1. a-SiO2 with 1.4 free OH/nm², top Si atom (originally bonded to 4 O) carrying 2 tfac (the surface has 2 H on its O atoms; tfac = trifluoroacetylacetonate), 1.45 nm² cell: r2SCAN+rVV10 (remark: a state may be metastable; another bridge of the slab opens too; one patch of a glass that a learned potential made; the site is in a strained three-membered ring; the surface is metastable, as it has a lower form) net Bader charge on the Si atom 3.36 e, total ligand charge by Bader partitioning -1.69 e, outward movement of the Si atom 0.23 Å, shortest Si–surface bond length 1.69 Å, no. of Si-surface bonds left 2